{"formula": "CdHg₂Zn₂Se₅", "sg": "#160", "case": "lattice fixed to that of CdHg₂Zn₂S₅", "xc": "hybrid DFT (HSE06)", "theoretical minimum vertical band gap [eV]": 0.950}
{"formula": "Cd₂Mg₃S₃Se₂", "sg": "#44", "case": "+1.6% (010) biaxial strain", "xc": "DFT (r2SCAN)", "theoretical minimum vertical band gap [eV]": 2.377}